Computed values

When B3 Re1 U1 (P6_3/mmc) is calculated with SevenNet-l3i5 (machine-learned potential) (remark: without LO-TO splitting), the highest zone-center phonon is 892 cm-1.
We ran MACE-MPA-0 (machine-learned potential) on Ti4FeAu3 (P4/mmm) (remark: without LO-TO splitting) and found that its highest zone-center phonon is 268 cm-1.
We ran rVV10 on C30H36Br2N2S4 (P-1) (remark: without LO-TO splitting) and found that its highest zone-center phonon is 3120 cm-1.
When Pt3Se2 (R32) is calculated with HSEsol (remark: without LO-TO splitting), the highest zone-center phonon is 217 cm-1.
We ran PET-OMAD-S (machine-learned potential) on Cl3 Li1 Na2 O3 W1 (R3) (remark: without LO-TO splitting) and found that its highest zone-center phonon is 880 cm-1.
We ran SevenNet-0 (machine-learned potential) on Mg8 S1 Se7 (P3m1) (remark: without LO-TO splitting) and found that its highest zone-center phonon is 327 cm-1.
When NbIr2 (C2/m) is calculated with DFT-PBEsol (remark: without LO-TO splitting), the highest zone-center phonon is 239 cm-1.
When Rh3 W1 (I4/mmm) is calculated with PET-MAD-S 1.6 (machine-learned potential) (remark: without LO-TO splitting), the highest zone-center phonon is 221 cm-1.
When Hg4ZnSeTe4 (I-4m2) is calculated with DFT-PBEsol (remark: without LO-TO splitting), the highest zone-center phonon is 176 cm-1.
We ran DFT-PBEsol on Pd2CuGa (P4/mmm) (-0.8% biaxial strain in the (001) plane) (remark: without LO-TO splitting) and found that its highest zone-center phonon is 235 cm-1.
We ran DFT (LDA) on C1 Cu1 N1 Te1 (P6_3mc) (remark: without LO-TO splitting) and found that its highest zone-center phonon is 2157 cm-1.
We ran PET-OMat-S (machine-learned potential) on Mg1 Mn3 S1 Se3 (P3m1) (remark: without LO-TO splitting) and found that its highest zone-center phonon is 301 cm-1.